Calculated properties

r2SCAN + spin-orbit coupling gives mobile holes (h⁺) in Sm4O4Se3 (#38) a Seebeck coefficient at 600 K (doping 1e+18 per cm³) of 702 μV/K, a Seebeck coefficient at 600 K (doping 1e+19 per cm³) of 504 μV/K, a Seebeck coefficient at 600 K (doping 1e+20 per cm³) of 312 μV/K and a Seebeck coefficient at 600 K (doping 1e+21 per cm³) of 127 μV/K.